{"formula": "Mg2CdZn2Se5", "sg": "R3m", "case": "(11-20) surface, 8.2 Å film", "xc": "r2SCAN", "ionization potential [eV]": 6.10}
{"formula": "Hf2NbPd9", "sg": "P4/mmm", "case": "neutral Nb on the Pd site (site 2 of 4), 24-atom cell, μi = μi(pure element)", "xc": "HSE06", "remark": "doubtful: it includes the strain energy of another functional's geometry", "defect formation energy [eV]": 2.19}
{"formula": "ScCoRhSn", "sg": "Pmmm", "xc": "PBEsol", "Voigt-Reuss-Hill Poisson ratio ν_VRH": 0.348, "polycrystalline P-wave velocity [km s⁻¹]": 5.073, "transverse acoustic velocity vT in polycrystalline form [km s⁻¹]": 2.446, "Debye characteristic temperature from elastic data [K]": 329.0}
{"formula": "Zr5Ge3", "sg": "P6_3/mcm", "case": "Ta atom occupying a Zr lattice site (15-fold site), 10% Ta-doped", "xc": "vdW-DF2", "DOS within ~0.4 eV of EF [states/eV per atom]": 0.622}